Calculated properties

Q: What does PBEsol give for the Au1 Cs1 P1 Rb1(010) surface in Ama2 (19.0 Å thick film)?
A: The valence band maximum below the vacuum level is 2.0 eV.

Task: estimate the vdW-DF2 result for the magnesium orthogermanate(001) surface in Fddd (5.4 Å thick film).
Answer: valence band maximum below the vacuum level 7.0 eV

Q: What does LDA give for a 2D form of ordered InSe₀.₇₅S₀.₂₅ in Pm (2-layer-thick film) (remark: doubtful)?
A: The valence band maximum below the vacuum level is 5.9 eV.

Q: What does LDA give for the Cd1 Na1 S3 Sb1(001) surface in C2/c (16.5 Å thick film)?
A: The valence band maximum below the vacuum level is 5.0 eV.